Computed values

Calculations on AlAu in Cm with HSE12s+SOC yield a DOS within ~0.2 eV of EF of 0.218 states/eV per atom.
With r2SCAN-L, we obtain for CaPt5 in P6/mmm a DOS within ~0.2 eV of EF of 0.627 states/eV per atom.
With AM05, we obtain for MgPd2ScY in I-4m2 a DOS within ~0.2 eV of EF of 0.830 states/eV per atom.
With LDA (VWN), we obtain for MgIr2Sn2 in P-3m1 a DOS within ~0.2 eV of EF of 0.410 states/eV per atom.